Within r2SCAN meta-GGA, Sr6RuIr2O12 [#12] is found to have a Drude plasma energy ħΩ_p of 1.77 eV, a root-mean-square Fermi velocity of 2.57 ×10⁵ m/s, a bulk resistivity × electron mean free path of 46.4 ×10⁻¹⁶ Ω m², a smallest principal plasma frequency of 0.27 eV, a max. plasma freq. of 2.50 eV and an electrical resistivity times electron mean free path (ρ·λ) for transport along the best axis of 25.4 ×10⁻¹⁶ Ω m².
Within r2SCAN meta-GGA, Ba2Pd12As7 [#147] is found to have a Drude plasma energy ħΩ_p of 2.72 eV, a root-mean-square Fermi velocity of 2.91 ×10⁵ m/s, a bulk resistivity × electron mean free path of 20.9 ×10⁻¹⁶ Ω m², a smallest principal plasma frequency of 2.23 eV, a max. plasma freq. of 3.50 eV and an electrical resistivity times electron mean free path (ρ·λ) for transport along the best axis of 13.5 ×10⁻¹⁶ Ω m².
ScHf2Ni9 [#123] was studied in r2SCAN meta-GGA, where its Drude plasma energy ħΩ_p equals 3.19 eV, its root-mean-square Fermi velocity equals 3.41 ×10⁵ m/s, its bulk resistivity × electron mean free path equals 24.5 ×10⁻¹⁶ Ω m², its smallest principal plasma frequency equals 3.10 eV, its max. plasma freq. equals 3.24 eV and its electrical resistivity times electron mean free path (ρ·λ) for transport along the best axis equals 24.1 ×10⁻¹⁶ Ω m².
Within r2SCAN meta-GGA, Li5Hg3 [#65] is found to have a Drude plasma energy ħΩ_p of 6.48 eV, a root-mean-square Fermi velocity of 9.24 ×10⁵ m/s, a bulk resistivity × electron mean free path of 11.2 ×10⁻¹⁶ Ω m², a smallest principal plasma frequency of 6.41 eV, a max. plasma freq. of 6.59 eV and an electrical resistivity times electron mean free path (ρ·λ) for transport along the best axis of 10.8 ×10⁻¹⁶ Ω m².
As8Te9 [#166] was studied in r2SCAN+rVV10, where its Drude plasma energy ħΩ_p equals 0.63 eV, its root-mean-square Fermi velocity equals 3.60 ×10⁵ m/s, its bulk resistivity × electron mean free path equals 483 ×10⁻¹⁶ Ω m², its smallest principal plasma frequency equals 0.40 eV, its max. plasma freq. equals 0.71 eV and its electrical resistivity times electron mean free path (ρ·λ) for transport along the best axis equals 384 ×10⁻¹⁶ Ω m².
EuTa6O16 [#38] was studied in r2SCAN meta-GGA, where its Drude plasma energy ħΩ_p equals 0.52 eV, its root-mean-square Fermi velocity equals 0.96 ×10⁵ m/s, its bulk resistivity × electron mean free path equals 277 ×10⁻¹⁶ Ω m², its smallest principal plasma frequency equals 0.26 eV, its max. plasma freq. equals 0.82 eV and its electrical resistivity times electron mean free path (ρ·λ) for transport along the best axis equals 125 ×10⁻¹⁶ Ω m².
Mn3Ni12Sb [P4/mmm] was studied in r2SCAN meta-GGA, where its Drude plasma energy ħΩ_p equals 4.30 eV, its root-mean-square Fermi velocity equals 4.00 ×10⁵ m/s, its bulk resistivity × electron mean free path equals 13.1 ×10⁻¹⁶ Ω m², its smallest principal plasma frequency equals 3.95 eV, its max. plasma freq. equals 4.47 eV and its electrical resistivity times electron mean free path (ρ·λ) for transport along the best axis equals 11.5 ×10⁻¹⁶ Ω m².
Within r2SCAN meta-GGA, V15Ru [Pm-3m] is found to have a Drude plasma energy ħΩ_p of 6.30 eV, a root-mean-square Fermi velocity of 3.77 ×10⁵ m/s, a bulk resistivity × electron mean free path of 5.07 ×10⁻¹⁶ Ω m² and a current spin polarisation P of -4 %.
Within r2SCAN meta-GGA, Y4Ir3Ag [R-3m] is found to have a Drude plasma energy ħΩ_p of 4.50 eV, a root-mean-square Fermi velocity of 5.86 ×10⁵ m/s, a bulk resistivity × electron mean free path of 15.0 ×10⁻¹⁶ Ω m², a smallest principal plasma frequency of 4.49 eV, a max. plasma freq. of 4.53 eV and an electrical resistivity times electron mean free path (ρ·λ) for transport along the best axis of 14.6 ×10⁻¹⁶ Ω m².
Sr2Au6ZnAl [#12] was studied in r2SCAN meta-GGA, where its Drude plasma energy ħΩ_p equals 4.18 eV, its root-mean-square Fermi velocity equals 6.50 ×10⁵ m/s, its bulk resistivity × electron mean free path equals 19.4 ×10⁻¹⁶ Ω m², its smallest principal plasma frequency equals 3.35 eV, its max. plasma freq. equals 4.59 eV and its electrical resistivity times electron mean free path (ρ·λ) for transport along the best axis equals 16.8 ×10⁻¹⁶ Ω m².
LuMg2 Laves phase was studied in r2SCAN meta-GGA, where its Drude plasma energy ħΩ_p equals 3.85 eV, its root-mean-square Fermi velocity equals 4.25 ×10⁵ m/s, its bulk resistivity × electron mean free path equals 14.9 ×10⁻¹⁶ Ω m², its smallest principal plasma frequency equals 3.82 eV, its max. plasma freq. equals 3.92 eV and its electrical resistivity times electron mean free path (ρ·λ) for transport along the best axis equals 14.9 ×10⁻¹⁶ Ω m².
Fe2NiPt9 [#123] was studied in r2SCAN meta-GGA, where its Drude plasma energy ħΩ_p equals 5.37 eV, its root-mean-square Fermi velocity equals 4.69 ×10⁵ m/s, its bulk resistivity × electron mean free path equals 9.35 ×10⁻¹⁶ Ω m², its smallest principal plasma frequency equals 5.07 eV, its max. plasma freq. equals 5.51 eV and its electrical resistivity times electron mean free path (ρ·λ) for transport along the best axis equals 8.62 ×10⁻¹⁶ Ω m².
YFe5Al7 [#44] was studied in r2SCAN meta-GGA, where its Drude plasma energy ħΩ_p equals 3.05 eV, its root-mean-square Fermi velocity equals 3.66 ×10⁵ m/s, its bulk resistivity × electron mean free path equals 22.0 ×10⁻¹⁶ Ω m², its smallest principal plasma frequency equals 2.31 eV, its max. plasma freq. equals 3.75 eV and its electrical resistivity times electron mean free path (ρ·λ) for transport along the best axis equals 15.9 ×10⁻¹⁶ Ω m².
Ba2GaN [Pnma] was studied in r2SCAN+rVV10, where its Drude plasma energy ħΩ_p equals 1.53 eV, its root-mean-square Fermi velocity equals 2.65 ×10⁵ m/s, its bulk resistivity × electron mean free path equals 59.9 ×10⁻¹⁶ Ω m², its smallest principal plasma frequency equals 1.30 eV, its max. plasma freq. equals 1.89 eV and its electrical resistivity times electron mean free path (ρ·λ) for transport along the best axis equals 41.6 ×10⁻¹⁶ Ω m².
Within r2SCAN meta-GGA, Ti5Ga2C3 [R-3m] is found to have a Drude plasma energy ħΩ_p of 3.52 eV, a root-mean-square Fermi velocity of 4.56 ×10⁵ m/s, a bulk resistivity × electron mean free path of 18.9 ×10⁻¹⁶ Ω m², a smallest principal plasma frequency of 1.33 eV, a max. plasma freq. of 4.20 eV and an electrical resistivity times electron mean free path (ρ·λ) for transport along the best axis of 13.5 ×10⁻¹⁶ Ω m².
SrLaIn4 [#44] was studied in r2SCAN meta-GGA, where its Drude plasma energy ħΩ_p equals 2.80 eV, its root-mean-square Fermi velocity equals 3.97 ×10⁵ m/s, its bulk resistivity × electron mean free path equals 27.5 ×10⁻¹⁶ Ω m², its smallest principal plasma frequency equals 2.21 eV, its max. plasma freq. equals 3.07 eV and its electrical resistivity times electron mean free path (ρ·λ) for transport along the best axis equals 22.9 ×10⁻¹⁶ Ω m².
Bi2CoPtO8 [#65] was studied in r2SCAN+U, where its Drude plasma energy ħΩ_p equals 0.46 eV, its root-mean-square Fermi velocity equals 1.65 ×10⁵ m/s, its bulk resistivity × electron mean free path equals 493 ×10⁻¹⁶ Ω m², its smallest principal plasma frequency equals 0.43 eV, its max. plasma freq. equals 0.50 eV and its electrical resistivity times electron mean free path (ρ·λ) for transport along the best axis equals 418 ×10⁻¹⁶ Ω m².
Within r2SCAN meta-GGA, TmPd2Si [#62] is found to have a Drude plasma energy ħΩ_p of 2.54 eV, a root-mean-square Fermi velocity of 3.72 ×10⁵ m/s, a bulk resistivity × electron mean free path of 30.5 ×10⁻¹⁶ Ω m², a smallest principal plasma frequency of 2.07 eV, a max. plasma freq. of 3.13 eV and an electrical resistivity times electron mean free path (ρ·λ) for transport along the best axis of 20.6 ×10⁻¹⁶ Ω m².
Sr2MgAg3Sn4 [P-4m2] was studied in r2SCAN meta-GGA, where its Drude plasma energy ħΩ_p equals 4.24 eV, its root-mean-square Fermi velocity equals 6.78 ×10⁵ m/s, its bulk resistivity × electron mean free path equals 19.6 ×10⁻¹⁶ Ω m², its smallest principal plasma frequency equals 2.88 eV, its max. plasma freq. equals 4.78 eV and its electrical resistivity times electron mean free path (ρ·λ) for transport along the best axis equals 16.0 ×10⁻¹⁶ Ω m².
Within r2SCAN meta-GGA, BaY4Zn5 [P4/mmm] is found to have a Drude plasma energy ħΩ_p of 3.48 eV, a root-mean-square Fermi velocity of 3.69 ×10⁵ m/s, a bulk resistivity × electron mean free path of 16.6 ×10⁻¹⁶ Ω m², a smallest principal plasma frequency of 2.41 eV, a max. plasma freq. of 3.90 eV and an electrical resistivity times electron mean free path (ρ·λ) for transport along the best axis of 13.3 ×10⁻¹⁶ Ω m².
Within r2SCAN meta-GGA, Pt2ZnAl2 [P-3m1] is found to have a Drude plasma energy ħΩ_p of 6.61 eV, a root-mean-square Fermi velocity of 9.61 ×10⁵ m/s, a bulk resistivity × electron mean free path of 11.2 ×10⁻¹⁶ Ω m², a smallest principal plasma frequency of 5.50 eV, a max. plasma freq. of 7.09 eV and an electrical resistivity times electron mean free path (ρ·λ) for transport along the best axis of 9.82 ×10⁻¹⁶ Ω m².
Ba2PdPt4As3 [P-4m2] was studied in r2SCAN meta-GGA, where its Drude plasma energy ħΩ_p equals 3.61 eV, its root-mean-square Fermi velocity equals 4.66 ×10⁵ m/s, its bulk resistivity × electron mean free path equals 18.0 ×10⁻¹⁶ Ω m², its smallest principal plasma frequency equals 2.64 eV, its max. plasma freq. equals 4.01 eV and its electrical resistivity times electron mean free path (ρ·λ) for transport along the best axis equals 14.9 ×10⁻¹⁶ Ω m².
Ca5PdIn4 [#123] was studied in r2SCAN meta-GGA, where its Drude plasma energy ħΩ_p equals 5.64 eV, its root-mean-square Fermi velocity equals 8.39 ×10⁵ m/s, its bulk resistivity × electron mean free path equals 13.8 ×10⁻¹⁶ Ω m², its smallest principal plasma frequency equals 5.29 eV, its max. plasma freq. equals 5.80 eV and its electrical resistivity times electron mean free path (ρ·λ) for transport along the best axis equals 13.0 ×10⁻¹⁶ Ω m².
Within r2SCAN meta-GGA, Nb6CrRh [#139] is found to have a Drude plasma energy ħΩ_p of 5.27 eV, a root-mean-square Fermi velocity of 5.11 ×10⁵ m/s, a bulk resistivity × electron mean free path of 10.1 ×10⁻¹⁶ Ω m², a smallest principal plasma frequency of 4.03 eV, a max. plasma freq. of 5.80 eV and an electrical resistivity times electron mean free path (ρ·λ) for transport along the best axis of 8.38 ×10⁻¹⁶ Ω m².